{"compound": "wurtzite ZnO doped with 25% Be on the cation sites", "system": "(0001) layer biaxially strained by +3%, one Zn36Be12O48 quasirandom cell, no configurational averaging", "method": "PBEsol", "remark": "not checked against measurements", "electromechanical coupling kt² [%]": 12.5}